| Compound | Space group | Method | Remark | Result |
|---|---|---|---|---|
| ZnCN2 | R-3m, no. 166 | DFT-PBEsol | doubtful | hole conductivity effective mass (directional harmonic mean) 0.870 m0 |
| In3Ga3SSe5 | Cm | r²SCAN+D3(BJ) | - | hole conductivity effective mass (directional harmonic mean) 0.318 m0 |
| InMg2NaSeS3 | Cm, no. 8 | DFT-r2SCAN | - | hole conductivity effective mass (directional harmonic mean) 0.916 m0; maximum zone-centre vibrational frequency of the computational cell 330.5 cm⁻¹; excess enthalpy over a mechanical mixture of I-42m NaMg2InSe4 and I-42m NaMg2InS4 2.117 meV atom⁻¹ |
| ZnMg3Se2Te2 | C2, no. 5 | PBEsol+D3(BJ) | - | hole conductivity effective mass (directional harmonic mean) 0.444 m0 |
| SnMg2SiN4 | I-42m, no. 121 | DFT (LDA) | - | hole conductivity effective mass (directional harmonic mean) 1.358 m0 |
| Zn2Mg2Na4SbAs3 | Fmm2, no. 42 | DFT-r2SCAN | - | hole conductivity effective mass (directional harmonic mean) 0.186 m0; maximum zone-centre vibrational frequency of the computational cell 281.1 cm⁻¹ |
| Cu4Ca2SeS3 | Cm, no. 8 | r²SCAN+rVV10 | - | hole conductivity effective mass (directional harmonic mean) 0.442 m0; excess enthalpy over a mechanical mixture of P-3m1 CaCu2S2 and P-3m1 CaCu2Se2 5.159 meV atom⁻¹ |
| B5P2AsBiSb | P1, no. 1 | DFT-PBEsol | - | hole conductivity effective mass (directional harmonic mean) 0.307 m0; Hill-averaged shear modulus GH 113.7 GPa; E_VRH 264.1 GPa; maximum zone-centre vibrational frequency of the computational cell 739.8 cm⁻¹; excess enthalpy over a mechanical mixture of C2 B5P2AsSb2 and C2 B5P2AsBi2 0.681 meV atom⁻¹; Poisson's ratio (Voigt–Reuss–Hill average) 0.161 |
| K2HgSe | Fm-3m | DFT-PBEsol | - | hole conductivity effective mass (directional harmonic mean) 0.529 m0; Hill-averaged shear modulus GH 11.86 GPa; E_VRH 29.77 GPa; C11 32.40 GPa; C12 14.15 GPa |
| LaKGe2O6 | Imm2, no. 44 | BEEF-vdW | doubtful | hole conductivity effective mass (directional harmonic mean) 1.379 m0 |
| Na2CsAs | Fm-3m, no. 225 | SCAN | - | hole conductivity effective mass (directional harmonic mean) 0.296 m0 |
| MoWO4Cl4 | Pm | DFT (LDA) | doubtful | hole conductivity effective mass (directional harmonic mean) 1.476 m0 |
| In3GaAlSb5 | Cm | DFT-r2SCAN | - | hole conductivity effective mass (directional harmonic mean) 0.065 m0 |
| K2Ca2IBr5 | P1 | DFT-r2SCAN | doubtful | hole conductivity effective mass (directional harmonic mean) 3.471 m0 |
| BaPdH2 | R-3m | DFT-PBEsol | - | hole conductivity effective mass (directional harmonic mean) 0.386 m0; Hill-averaged shear modulus GH 7.43 GPa; E_VRH 20.63 GPa; C11 61.78 GPa; C12 30.62 GPa |
| MgZn5S6 | C2/m, no. 12 | DFT-r2SCAN | doubtful | hole conductivity effective mass (directional harmonic mean) 0.538 m0 |
| CdNaP | P6_3/mmc, no. 194 | DFT-r2SCAN | - | hole conductivity effective mass (directional harmonic mean) 0.143 m0 |
| SnSrSeO6 | P312, no. 149 | MVS | doubtful | hole conductivity effective mass (directional harmonic mean) 4.590 m0 |
| HfSn4S3Se7 | P3m1 | DFT (LDA) | doubtful: the gap is so narrow that the bands may be inverted | hole conductivity effective mass (directional harmonic mean) 0.239 m0 |
| BeCsAs | P4/nmm, no. 129 | DFT-PBEsol | - | hole conductivity effective mass (directional harmonic mean) 0.212 m0; Hill-averaged shear modulus GH 11.66 GPa; E_VRH 25.76 GPa; ΔE relative to C2/m 97.24 meV atom⁻¹; longitudinal wave velocity of the polycrystalline aggregate 2.363 km s⁻¹ |
| Ba4HfGe3O12 | P4/mmm | DFT-r2SCAN | doubtful | hole conductivity effective mass (directional harmonic mean) 1.201 m0 |
| InTlSr2Br5Cl | P1, no. 1 | DFT-r2SCAN | doubtful: two programs disagree under PBEsol | hole conductivity effective mass (directional harmonic mean) 5.999 m0 |
| ZrGeO4 | Cmmm, no. 65 | rSCAN | - | hole conductivity effective mass (directional harmonic mean) 1.718 m0 |
| LiFeO3 | R-3 | DFT-r2SCAN | doubtful | hole conductivity effective mass (directional harmonic mean) 4.087 m0 |